DFT results

[r2SCAN+D3(BJ)] MgLa2 in Cmcm, -0.5% biaxial strain in the (001) plane: DOS near E_F (about ±0.2 eV) = 1.103 states/eV per atom
[AM05] cubic NbRu2Al in Fm-3m, No. 225, +0.5% [111] uniaxial strain: DOS near E_F (about ±0.2 eV) = 0.083 states/eV per atom, strain energy E_s = 0.330 meV per atom, stress along the uniaxial loading direction (positive for tension) = 1.539 GPa
[TASK] monoclinic Hf2Mo in C2/m, No. 12: DOS near E_F (about ±0.2 eV) = 1.130 states/eV per atom, average band velocity magnitude at E_F = 3.886 10⁵ m/s
[r2SCAN+rVV10] rhombohedral BaAg4As2 in R-3m, No. 166: DOS near E_F (about ±0.2 eV) = 0.090 states/eV per atom
[HSE03] rhombohedral CaLuTeSe in R3m, No. 160: DOS near E_F (about ±0.2 eV) = 0.352 states/eV per atom, average band velocity magnitude at E_F = 6.333 10⁵ m/s
[BEEF-vdW] orthorhombic Cs2HgCl in Cmcm, No. 63 (remark: doubtful): DOS near E_F (about ±0.2 eV) = 0.554 states/eV per atom
[revTPSS] rhombohedral BaPtGa2 in R-3m, No. 166: DOS near E_F (about ±0.2 eV) = 0.810 states/eV per atom, average band velocity magnitude at E_F = 4.472 10⁵ m/s
[HSE] orthorhombic PtPd2 in Cmcm, No. 63: DOS near E_F (about ±0.2 eV) = 1.236 states/eV per atom